* isolated Ag⁰–Ta⁰ atom pair, head-on approach along the lowest potential curve found, at the stated c.m. energy: scalar-relativistic r2SCAN (remark: not checked against measurements; lacks spin-orbit coupling, which matters here) distance of closest approach r0 at E = 1 eV 2.016 Å, distance of closest approach r0 at E = 3 eV 1.898 Å, distance of closest approach r0 at E = 10 eV 1.689 Å, distance of closest approach r0 at E = 30 eV 1.456 Å, distance of closest approach r0 at E = 100 eV 1.190 Å
* hydroxylated (-111)-oriented monoclinic HfO2 surface with 2.3 × 10¹⁴ terminal and 2.3 × 10¹⁴ bridging OH per cm², band of the skeletal bend at C bonded to C and three F (mixed with the skeletal bend at C bonded to C and two O; the 3rd highest in wavenumber of 4 such; 3 modes per cell) at the reacting site after the step OH* + CF3COOH → O2CCF3* + H2O, 1.3 nm² surface cell: DFT (PBEsol) (remark: such values missed their lab check in r2SCAN+rVV10; the product may have lower forms) intensity-weighted harmonic frequency ΣI_iω_i/ΣI_i 473 cm^-1
* a-SiO2 surface at a coverage of 4.1 OH/nm², band of the Si-H stretch of SiH bonded to two Cl and O (one mode per cell) at the reacting site after the step O-H* + SiHCl3 → O-SiHCl2* + HCl, 1.5 nm² surface cell: r2SCAN+rVV10 (remark: not checked against measurements; one small patch, and a learned potential made the glass; the product may have lower forms) out-of-plane IR intensity per cell 12 km/mol
* wurtzite GaN [P6_3mc], K on the Ga site (K_Ga), charge state -2: DFT (PBEsol) interatomic separation r(K-N) for the 3 N atoms closest to K 2.36 Å, spring constant along the K–N axis for each of the 3 nearest N atoms 6.3 eV/Å², distance between K and its 4th closest N neighbour 2.40 Å, K–N stretching force constant for the 4th nearest N atom 5.7 eV/Å²
* ZrSiO4 [I41/amd], vacancy of O, charge -1, spin 1/2, about Cs symmetry: HSE06 hybrid DFT total spin population on the O atoms 0.22 electrons, total spin population on the Si atoms 0.04 electrons, total spin population on the Zr atoms 0.74 electrons
* uncovered (0001) face of ruthenium, Hf atom (bonded to 4 N, and to Ru of the surface) of intact adsorbed Hf(NMe2)4, adsorbed at an areal density of 0.99/nm²: PBEsol ΔSCF on r2SCAN+rVV10 geometries (remark: not checked against measurements; less sure for a transition metal in a compound) core-level Hf 4f7/2 binding-energy shift (relative to Hf bonded to 4 N in gaseous Hf(NMe2)4, after adding the adsorbate-free surface's work function) 0.11 eV
* the gas-phase dissociation InMe(NEt2) → In(NEt2) + CH3: ωB97M-V//ωB97X-D3(BJ) (remark: not checked against measurements) BDE at 0 K 0.79 eV
* amorphous In-Ga-Zn-O (In:Ga:Zn = 3:1:2), Zn atom (bonded to 4 O; 2.92 Å from the defect) at interstitial H (charge -1; as a hydroxyl; nearest metals Zn at 2.5 Å, Ga at 2.6 Å, Zn at 2.6 Å, Zn at 2.6 Å and In at 2.7 Å): LAK on r2SCAN geometries (remark: such values missed their lab check; a learned potential made the glass; it may ionize in a larger cell; metals trap two of the electrons, and in HSE06 such forms are almost never as stable as charge +1; includes a lasting rearrangement of the glass) ⁶⁷Zn C_Q 28.1 MHz
* polar orthorhombic (Pca21) Hf0.5Zr0.5O2 with Si on 6.25% of the cation sites, stress-free, one quasi-random Hf15Zr15Si2O64 cell: r2SCAN+rVV10 average Bader charge per Si atom 3.30 e, average Bader charge per Hf atom 2.73 e, average Bader charge per Zr atom 2.69 e, average Bader charge per O atom -1.37 e
* wurtzite AlN with Ca on 6.25% of the cation sites and compensating vacancies on 2.08% of the N sites, stress-free, one quasi-random Al45Ca3N47 cell: r2SCAN meta-GGA (remark: not checked against measurements) unit-cell parameter a 3.152 Å, c lattice parameter 5.005 Å
* the 180° domain wall on (10-10) in wurtzite ZnO, the zigzag inversion boundary IDB*: r2SCAN meta-GGA (remark: not checked against measurements; the path didn't fully converge) domain-wall migration barrier per unit area 232.5 mJ/m²
* gaseous thiophene: binary-encounter-Bethe (BEB) theory on Hartree-Fock orbitals with an ωB97M-V threshold maximum total electron-impact ionization cross section 11.9 Å²
* methyl-terminated OSG (SiCOH) with Me/Si ≈ 0.33 (Si30C10O55H30 cell), reaction Si-O + H2O → Si-OH + H-O of one molecule with one Si-O bond, one representative site, d(Si–O) = 1.6 Å, ∠Si–O–Si = 164°, attacked Si bound to 4 O, leaving O to 2 Si: transition-state theory on r2SCAN+rVV10 (remark: not checked against measurements; the glass is a bond-switching model; a higher saddle may lie on the way; no tunnelling or back reaction) lg A at 25 °C (prefactor A in s⁻¹, incl. ZPVE contribution) 12.3, intrinsic rate constant at 400 °C with the molecule in place at the bond (log10 of the value in s⁻¹) -2.7, base-10 logarithm of the per-bond reaction rate in s⁻¹ under equilibrium with the gas phase (p = 1 bar, T = 400 °C) -7.2, lg A at 400 °C (prefactor A in s⁻¹, incl. ZPVE contribution) 11.8, intrinsic rate constant at 900 °C with the molecule in place at the bond (log10 of the value in s⁻¹) 3.3, base-10 logarithm of the per-bond reaction rate in s⁻¹ under equilibrium with the gas phase (p = 1 bar, T = 900 °C) -2.1
* a-InGaZnO4 obtained at a quenching rate of 3 K ps⁻¹, O atom (bonded to 1 In, 1 Ga and 1 Zn at 1.82 to 2.10 Å), pristine, quenched model 5: r2SCAN meta-GGA (remark: such values missed their lab check; a learned potential made the glass) ¹⁷O NMR quadrupolar coupling parameter C_Q 3.58 MHz, EFG tensor asymmetry 0.62
* amorphous silicon oxycarbide with 9% C and no H (modelled as Si42C10O64), one CO2 molecule, at one cell's lowest site, centred 2.9 Å from the nearest atom of the undisturbed glass, closest contact C to O 2.90 Å, at rest: r2SCAN+rVV10 (remark: the glass is a bond-switching model; for the intact gas, which may also react with the glass) molecular Bader charge -0.01 e, maximum intramolecular bond length d_max 1.171 Å, Δr_max of the host atoms 0.02 Å, strain energy of the glass network 0.01 eV
* diamond cubic Si, C–H defect pair (C_Si–H_i), charge 0, C3v symmetry, local vibrational mode: the 2nd highest of 4, a bend or wag of H across its bond to C, 2-fold degenerate: PBEsol at r2SCAN's lattice harmonic frequency calculated in the 64-atom host supercell with one k-point 898 cm^-1